bare a-InGaZnO<sub>4</sub>, surface Zn atom (bonded to 3 O, and to O of the adsorbate; 1.5 Å below the adsorbate-free surface's top heavy atom) beside intact adsorbed AlMe2(OiPr), θ = 0.86 nm⁻² by r2SCAN ΔSCF on r2SCAN+rVV10 geometries (remark: its lab check passed, but had no case like this; one small patch, and a learned potential made the glass; its calibration, in a metal, may not carry over) => BE(Zn 2p3/2) relative to E<sub>vac</sub> of the surface prior to adsorption (single-line experimental calibration) 1027.25 eV